baddeleyite-type hafnium dioxide, Ba-Ta pair (BaHf–TaHf), charge -2, spin 1/2, about C1 symmetry, nucleus: Hf with 7 O at 2.05 to 2.25 Å, 3.49 Å from the atom with the most spin by DD-PBE0 on HSE06 geometries => net spin on the atom (in its Voronoi cell) 0.004 electrons
4H-carborundum, Si-on-C antisite defect complexed with vanadium substituting for Si, 4H polytype, charge 0, spin 1/2, on the quasi-cubic site of C and the quasi-cubic site of Si, about C1 symmetry, nucleus: Si with 4 C at 1.86 to 1.94 Å, 2.68 Å from the atom with the most spin by PBEsol on HSE06 geometries => net spin on the atom (in its Voronoi cell) 0.022 electrons
3C-gallium(III) phosphide, Ga-on-P antisite defect (GaP), charge -1, spin 1/2, about Cs symmetry, nucleus: Ga with 3 P at 2.35 to 2.37 Å and 1 Ga at 2.52 Å, 2.52 Å from the atom with the most spin by DFT-HSE06 => net spin on the atom (in its Voronoi cell) 0.258 electrons, net s spin on the atom (in its PAW sphere) 0.044 electrons, net p spin on the atom (in its PAW sphere) 0.189 electrons, net d spin on the atom (in its PAW sphere) 0.013 electrons
wurtzite aluminium nitride, Si-Zr pair (SiAl–ZrAl), charge 0, spin 1, about C1 symmetry, nucleus: Al with 4 N at 1.84 to 1.91 Å, 3.19 Å from the atom with the most spin by r2SCAN on HSE06 geometries => net spin on the atom (in its Voronoi cell) 0.009 electrons